crystal & symmetry & theory & magnetic moment per atom [μB/atom] \\
\hline
tetragonal Sr3Cu2Sc2O5S2 & I4/mmm & PBE0 & 0.00 \\